* Co/Si-terminated CoSi2(110) with adsorbed SiClI2: rev-vdW-DF2 (remark: some starts fell apart, so it may be short-lived) total net Bader charge summed over the adsorbate atoms -0.10 e, adsorption-induced work function change at a coverage of one adsorbate per 1.21 nm² -0.01 eV, top harmonic vibrational frequency of the adsorbed species 511 1/cm
* SF6 adsorbed on fluorinated monoclinic HfO2(001) with 7.6 bridging F per nm², intact molecule, surface coverage 0.95 nm^-2: r2SCAN+rVV10 (remark: one of several forms of this termination; the surface is metastable, as it has a lower form) q_ads (Bader, net) -0.01 e, vacuum level shift ΔE_vac due to adsorption -0.40 eV